Simulation summary

PtPdTe4 (P21/c), (001) surface, 9.9 Å film by HSE03 (remark: doubtful: the step to a band edge, which was taken from another method's bands, may not hold here) → calculated VBM–CBM gap 0.00 eV
KIn3 (Fm-3m), (110) surface, d_slab = 8.0 Å by PBEsol → electron work function 2.97 eV
NaBi, (110) slab, film thickness ~7 Å, {100}-oriented with respect to the parent cubic axes, Rb in place of the outermost Na by PBE → ⟨dNN⟩ 3.451 angstrom, z_max − z_min of the atomic positions 7.227 angstrom, distance from a substituted site to the nearest host atom in the film 3.705 angstrom
famatinite Cu3SbS4, neutral antisite Cu on the S sublattice (CuS), 32 atoms per supercell by r2SCAN → DOS within ~0.4 eV of EF 0.264 states/eV per atom